{"compound": "zinc-blende BP", "space_group": "F-43m", "system": "Si on B's site, charge +1", "method": "HSE06", "on-site IFC of Si (isotropic) [eV/Å²]": 24.1}